A Hf dopant on an In site neighboring a W dopant on an In site in InGaZnO4 (IGZO) (P2/m) (cations ordered, sites In with 6 O at a mean 2.19 Å and In with 6 O at a mean 2.19 Å, net moment 1 μB at charge +3 and 2 μB at charge +2, taken in its metastable configuration at charge +2) was studied in DD-r2SCAN (remark: the pair isn't bound at some charges; from an extrapolated curve; such barriers missed their lab check, and real ones can be far lower), where its height of the crossing point above the initial-state minimum in the configuration coordinate diagram, electron capture at q = +3 equals 0.00 eV and its ΔEb for hole capture, q = +2 (classical, from potential energy curves along the configuration coordinate) equals 1.05 eV.

The band of the bend of OH bonded to Si (mixed with the Si-O stretch of OH bonded to Si; one mode per cell) at the reacting site after the step O-HfCl3* + H2S → O-HfCl2(SH)* + HCl (earlier: HfCl4 binds at O-H and loses Cl as HCl) on (101)-oriented alpha-cristobalite SiO2 with 4.9 Q3 Si-OH surface sites per nm² (cell covering 1.6 square nanometres) was studied in rev-vdW-DF2 (remark: such values missed their lab check in r2SCAN+rVV10; the product may have lower forms), where its harmonic wavenumber equals 1006 cm⁻¹.

Within r2SCAN+rVV10, the reaction HF(g) → HF(surface, split or whole) on 4H-SiC(11-20) with 0.9 HF nm⁻² adsorbed on the initially clean surface (simulation cell with a 1.07 nm² cross-section parallel to the surface) (remark: this method missed its lab check on metals) is found to have a mean energy change of the reaction on going from zero to this coverage of -3.94 eV.

Within PBEsol ΔSCF on r2SCAN+rVV10 geometries, a surface Ti atom (bonded to H and 5 N; 0.1 Å below the adsorbate-free surface's top heavy atom; one of 2 alike) beside intact adsorbed SiH3Cl on clean TiN(100) (surface coverage 0.86 nm⁻²) (remark: its lab check passed, but had no case like this; at best metastable, as a reacted form is lower) is found to have a Ti 2p3/2 binding energy shift relative to the substrate peak of -0.03 eV.

Within RPBE//r2SCAN+rVV10, the etch step ClF3(g) → Cl (on 2 O) + 3 F (each on 1 Ti) (ClF3 breaking its Cl-F bond) on bare tetragonal SrTiO3(001), TiO2-ended (1.21 nm² cell) (remark: not checked against measurements) is found to have an E_ads of the reactant prior to reaction (more negative = stronger binding) of -1.32 eV and a reaction energy with the separated reactants as the zero of energy of -4.04 eV.

The 12 O atoms (those within 4 Å of the defect) at an O vacancy (charge 0; the missing O was bonded to 3 Ga; nearest metals Ga at 1.6 Å, Ga at 1.7 Å, Ga at 2.4 Å, Zn at 3.0 Å and Zn at 3.4 Å) in non-crystalline Ga-Zn oxide of metal composition Ga:Zn = 1:1 was studied in r2SCAN (remark: not checked against measurements; a learned potential made the glass), where its initial-state ⟨EB(defect) − EB(no defect)⟩ for the O 1s level of the same atoms equals 0.05 eV.

V_O in amorphous Ga-Sn-Zn-O (Ga:Sn:Zn = 1:2:4 at. ratio) (Fermi level at the conduction band edge, relative to ½O2) was studied in HSE06 (relaxed in HSE06) (remark: a learned potential made the glass; not checked against measurements; some of its traps are shallow in r2SCAN, and may ionise in a larger cell), where its σ of the defect formation energy E^f over all sampled sites for q = 0 equals 0.64 eV.

Within DD-RSH-CAM, a Pt dopant on an As site in monoclinic arsenic triselenide (P21/c) (4e Wyckoff site, 3 Se neighbours, mean distance 2.42 Å) (remark: spin-orbit coupling matters here, and is left out; less sure for a partly filled d or f shell; a charge may not be stable) is found to have a double acceptor level (−1/−2) above Ev of 1.70 eV, a double acceptor level (−1/−2) below Ec of 0.46 eV, a triple acceptor level (−2/−3) above Ev of 1.76 eV and a triple acceptor level (−2/−3) below Ec of 0.40 eV.

MoCl5/GaN(0001) with OH and H2O on the top-layer Ga atoms in a 3:1 ratio (coverage 0.95 per nm², reacted: split into MoOCl4 (with O from the surface, unbound) and Cl (on Ga), 1 Mo-Cl bond opened) was studied in HSE06-D3//r2SCAN+rVV10 (remark: not checked against measurements; the slab has an unscreened polarization field; the surface is metastable, as it has a lower form; other products may be lower), where its adsorption energy with surface reaction, referenced to the gas-phase molecule (exothermic negative) equals -2.67 eV.

the reaction Si3H8* → SiH3SiHSiH3* + H* on Si-terminated MnP-type RhSi(011) (axes b < a < c) precovered with 8.8 Cl per nm² (1.58 nm² cell) was studied in harmonic transition-state theory on optB88-vdW//rev-vdW-DF2 (remark: the same calculation in rev-vdW-DF2 missed its lab check on clean surfaces' barriers; the barrier may be far too high, as the path may not begin at the reactant's lowest pose; the layer rearranges into a higher form than its reference, and a lower one may exist; the barrier may be too low, as DFT didn't follow the whole path), where its 200 °C forward rate constant, log10(k/s⁻¹) equals 6.5, its 300 °C forward rate constant, log10(k/s⁻¹) equals 7.5, its 400 °C forward rate constant, log10(k/s⁻¹) equals 8.2 and its log10 of the reactive sticking coefficient at 300 °C, neglecting site blocking by the layer equals -6.6.

Within ωB97M-V/SMD//B3LYP-D4, the third transition state in the aqueous cleavage of the Si-N bond of Si(NH2)(OH)2-NHSiH3 (a cluster model of silicon nitride) by HF2⁻ with NH4⁺ (3 further explicit waters, etchant at 1 mol/L, its parts already together, associative path; at this point: H transfer) is found to have a Wiberg bond index of the Si–N bond to the leaving group of 0.44, an IAO-derived charge of the silicon center of 1.86 e and a partial charge on the leaving nitrogen from intrinsic atomic orbital analysis of -0.94 e.

Sn impurity in VN (vanadium nitride) (P-6m2) (chemical potentials bounded by the elemental phases or spontaneous vacancy formation, competing compounds not considered) was studied in optB86b-vdW on r2SCAN geometries (remark: not checked against measurements), where its Q_int (equilibrium, V-rich, from the most stable site) equals 10.79 eV and its Q_int (equilibrium, N-rich, from the most stable site) equals 13.52 eV.

Within r2SCAN+rVV10, 6-layer WS2 film, AbA–CaC–BcB–CaC–AbA–BcB stacked from the bottom (stacking listed bottom to top, anions in uppercase) (remark: not checked against measurements) is found to have a fraction of the VBM state localized on layer 6 from the bottom of 12 %, an E_CBM(0.53 Γ→K) − E_vac (top side) of -4.189 eV, a proportion of the conduction-band-edge state localised in layer 1 from the bottom of 5 %, a proportion of the conduction-band-edge state localised in layer 2 from the bottom of 21 %, a proportion of the conduction-band-edge state localised in layer 3 from the bottom of 41 % and a proportion of the conduction-band-edge state localised in layer 4 from the bottom of 24 %.

Within HSE06, a N dopant on an O site in ZrSiO4 (zirconium silicate) (I41/amd) (charge +2, spin 1/2, about C1 symmetry, nucleus: Si with 4 O at 1.60 to 1.78 Å, 2.58 Å from the atom with the most spin) (remark: a lower, rearranged state exists; the isotropic part lacks core polarization) is found to have a ²⁹Si isotropic hyperfine coupling constant of -24.2 MHz and an axial component b of the ²⁹Si hyperfine tensor (A∥ = a + 2b) of -3.56 MHz.

Randomly placed Nb atoms on Ni sites in NiSi (Pnma) (12.0 per 100 lattice sites, or 24% of the Ni sites) was studied in r2SCAN on PBEsol geometries (remark: the lattice partly rebuilt itself on relaxing; a cell changed shape, which a film might not allow; not fully relaxed), where its density of states at the Fermi level equals 0.37 states/(eV atom).

A Ga atom (bonded to 4 O; 3.39 Å from the defect) at interstitial H (charge -1; as a hydroxyl; nearest metals Ga at 2.5 Å, Ga at 2.6 Å, In at 2.6 Å, Ga at 2.8 Å and In at 2.8 Å) in non-crystalline In-Ga oxide of metal composition In:Ga = 1:2 was studied in r2SCAN (remark: not checked against measurements; a learned potential made the glass; metals trap two of the electrons, and in HSE06 such forms are almost never as stable as charge +1; includes a lasting rearrangement of the glass; without the cell's charged background, about 0.2 eV higher per unit of positive charge; with the core hole its sign may differ), where its Ga 1s XPS binding energy shift (initial-state approximation) referenced to the mean of all Ga sites in the defect-free film equals 0.10 eV and its initial-state contribution to the Ga 1s binding energy shift, referenced to the same atom with no defect present equals 0.00 eV.

Within ωB97M-V/C-PCM//B3LYP-D4, the aqueous oxidation of the Ge-Si bond of Ge(SiH3)F2-SiH3 (a cluster model of SiGe) by HO2⁻ (3 further explicit waters, etchant at 1 mol/L, a second alternative to the lowest path found, multistep oxidation) (remark: this method missed its lab check; rough, as a constrained structure stands in for a saddle; ωB97M-V's barriers for Ge and SiGe are far above those from measured etch rates) is found to have a Δ‡G at 25 °C (greatest increase from the reactants or any preceding local minimum) of 64.3 kJ/mol.

Within PBEsol on HSE06 geometries, a Fe dopant on a Zr site in baddeleyite (zirconia) (charge -2, spin 2, about C1 symmetry, nucleus: Zr with 7 O at 1.96 to 2.34 Å, 3.87 Å from the atom with the most spin) (remark: hardly checked against measurements for such a metal; the isotropic part lacks core polarization) is found to have a ⁹¹Zr dipolar hyperfine term T (A∥ = a_iso + 2T) of -0.30 MHz.

Within HSE06 on r2SCAN+rVV10 geometries, h-BN-like ZnO with 41.7% Ca substitution on the cation sublattice, layers constrained to be planar (stress-free, Zn28Ca20O48 SQS supercell, one configuration) (remark: not checked against measurements) is found to have an E − Ewz of 40.2 meV per formula unit.

An O atom (bonded to O and 2 Hf of the surface) of adsorbed atomic O on amorphous HfO2 surface with F at an areal density of 6.7 atoms/nm² (surface coverage 0.84 nm⁻²) was studied in r2SCAN+rVV10 (remark: one small patch, and a learned potential made the glass; the surface is metastable, as it has a lower form; a bond of the surface opens), where its O–O bond length to the surface equals 1.47 Å, its min. O-Hf bond length (to surface) equals 2.15 Å, its longest O–Hf(surf) bond length equals 2.19 Å and its vertical offset Δz from the highest non-H atom of the pre-adsorption surface equals -2.3 Å.

Within LAK on r2SCAN geometries, an O atom (bonded to 3 Ga and 1 Zn; 3.00 Å from the defect) at an O vacancy holding one H (charge +1; as H on metal; the missing O was bonded to 1 In and 2 Ga; nearest metals Ga at 1.8 Å, In at 2.3 Å, Zn at 2.8 Å, Zn at 2.8 Å and Zn at 3.1 Å) in amorphous In-Ga-Zn oxide (In:Ga:Zn = 1:2:1) (remark: such values missed their lab check; a learned potential made the glass) is found to have a ¹⁷O NMR quadrupolar coupling parameter C_Q of 3.37 MHz.

Within PBEsol on r2SCAN geometries, an additional beryllium atom in the amorphous Ti37Al27C36 matrix (geometry-optimized from the largest cavities, site average) (remark: not checked against measurements; a learned potential made the glass; the glass settled further at some sites) is found to have a solution energy relative to bulk Be of -0.02 eV.

the gas-phase ion-pair formation e⁻ + Y(NH2)(NMe2)2 → Y(NMe2)2⁺ + NH2⁻ + e⁻ was studied in ωB97M-V//ωB97X-D3(BJ) (remark: not checked against measurements), where its thermochemical reaction threshold ΔE(0 K) equals 8.67 eV.

Within ωB97M-V//ωB97X-D3(BJ), gaseous W(CO)4(PMe3) (name: tetracarbonyl(trimethylphosphine)tungsten) is found to have a cation relaxation energy (E_relaxed − E_neutral geometry) of -0.24 eV and an energy change on structural relaxation of the anion after vertical electron attachment of -0.16 eV.

An H atom (of a hydroxyl; nearest O at 0.990 and 1.79 Å; its O has Zn at 1.98 Å (which has 4 O), Zn at 2.22 Å (5 O), In at 2.28 Å (6 O)) at interstitial H (charge -1; as a hydroxyl; nearest metals Zn at 2.1 Å, Zn at 2.4 Å, In at 2.7 Å, In at 2.8 Å and In at 2.9 Å) in non-crystalline In-Zn oxide of metal composition In:Zn = 2:1 was studied in LAK on r2SCAN geometries (remark: such values missed their lab check, which had only other elements; a learned potential made the glass; it may ionize in a larger cell; metals trap two of the electrons, and in HSE06 such forms are almost never as stable as charge +1), where its electric quadrupole coupling constant C_Q of the ²H nucleus equals 0.225 MHz and its quadrupolar asymmetry parameter ηQ equals 0.08.

Within RPBE ΔSCF on r2SCAN+rVV10 geometries, an N atom (bonded to 2 C and As, and to Cu of the surface) of intact adsorbed As(NMe2)3 on bare Cu(111) (coverage 1.14 per nm²) (remark: its lab check passed, but had no case like this) is found to have a BE(N 1s) relative to the Fermi edge with single-line experimental calibration of 398.98 eV.

Within CCSD(T)//ωB97X-D3(BJ), the gas-phase protolysis In(CH3)2Cl + HCl → In(CH3)Cl2 + CH4 is found to have a ΔH of reaction at 298 K of -127.4 kJ/mol.

Within HSE06 on r2SCAN+rVV10 geometries, the antipolar Pbca phase of HfO2 with Gd substituted on 12.5% of the cation sites and 3.12% of the O sites vacant for charge compensation (εxx = εyy = +2% referred to the polar phase's (001) plane, this phase's own lowest-energy orientation, one SQS realization, Hf28Gd4O62) (remark: not checked against measurements; 4f levels left out) is found to have a highest occupied level relative to that of the polar Pca2_1 film, aligned at the anions of -0.03 eV and a lowest unoccupied level relative to that of the polar Pca21 film, aligned at the anions of 0.10 eV.

Within ωB97X-D3(BJ), the reactant complex of the gas-phase protolysis InF3 + H2O2 → In(OOH)F2 + HF (singlet) is found to have a ΔS with respect to the free reactants at 298 K and 1 bar of -145.1 J/(mol K) and a q_Hirshfeld (first reactant fragment) of -0.16 e.

Within TASK, a regular Si-Si bond with added O near the interface of SiO2 on Si(001) (0.2 Å into the amorphous SiO2 from interface 2) (remark: one site in one model; one charge is only metastable; the same calculation in HSE06 missed its lab check) is found to have a thermodynamic transition level ε(0/-2) relative to the Si valence band maximum of 2.73 eV.

Within r2SCAN, an O atom (neighbours In at 2.09 Å (which has 4 O), In at 2.12 Å (5 O), Zn at 2.17 Å (4 O), In at 2.18 Å (5 O); 2.32 Å from the defect) at an O vacancy (charge +2; the missing O was bonded to 2 In, 1 Ga and 1 Zn; nearest metals Ga at 2.1 Å, Zn at 2.4 Å, In at 2.4 Å, In at 2.7 Å and Ga at 3.0 Å) in amorphous 2:1:2 indium-gallium-zinc oxide (remark: not checked against measurements; a learned potential made the glass; includes a lasting rearrangement of the glass; without the cell's charged background, about 0.2 eV higher per unit of positive charge; with the core hole its sign may differ) is found to have an O 1s XPS binding energy shift (initial-state approximation) referenced to the mean of all O sites in the defect-free film of 0.61 eV and an initial-state contribution to the O 1s binding energy shift, referenced to the same atom with no defect present of 0.50 eV.

Within r2SCAN, an O atom (bonded to 3 Zn; to 1 In and 3 Zn without the defect; 2.26 Å from the defect) at an O vacancy (charge +2; the missing O was bonded to 1 In and 2 Zn; nearest metals Zn at 2.0 Å, In at 2.1 Å, Zn at 2.4 Å, Zn at 3.4 Å and Zn at 3.4 Å) in amorphous In-Zn oxide (In:Zn = 1:1) (remark: such values missed their lab check; a learned potential made the glass; includes a lasting rearrangement of the glass) is found to have a ¹⁷O NMR quadrupolar coupling parameter C_Q of 3.06 MHz and a quadrupolar asymmetry parameter ηQ of 0.36.